Computed values

ωB97X-D3(BJ) gives gaseous Y(SiH3)Cl2 (name: dichloro(silyl)yttrium) a Y-Si distance of 2.857 Å, a Y-Cl distance (center to ligand) of 2.432 Å, a Cl-Y-Cl angle of 125 degrees, a smallest Cl-Y-Si angle of 117 degrees and a largest Cl-Y-Si angle of 118 degrees.